Computed values

[ωB97X-D3(BJ)] HfI₄ + TiCl₄ → HfClI₃ + TiCl₃I ligand-exchange transition state in the gas phase, S = 0 pathway, step 2 of 2: distance between the Hf and I atoms whose bond is broken in the reaction = 3.19 angstrom, bond order (Mayer) of the Hf–I bond broken on going from reactants to products = 0.28, distance between the Ti and Cl atoms whose bond is broken in the reaction = 4.15 angstrom, bond order (Mayer) of the Ti–Cl bond broken on going from reactants to products = 0.00, Hf–Cl distance (bond formed in the reaction) = 2.33 angstrom, bond order (Mayer) of the Hf–Cl bond formed on going from reactants to products = 1.13